Compound, Space group, Functional, Result
CaIrSn₃, #107, DFT-r2SCAN, reflectance (450 nm) 52 %; reflectance (550 nm) 54 %; reflectance (633 nm) 55 %; reflectance (650 nm) 55 %
SrCu2Se2, Pnma, DFT-r2SCAN, electron density of states mass 0.19 m_e; effective density of conduction states at 300 K 2.1e+18 per cm³; distance to the next conduction band 0.58 eV; hole mass 0.66 m_e; hole density of states mass 1.1 m_e; effective density of valence states at 300 K 2.8e+19 per cm³